When the (111) surface of Au3Cu (Pm-3m) (11.5 Å film) is calculated with PET-OMat-S (machine-learned potential), the surface energy is 0.79 J/m².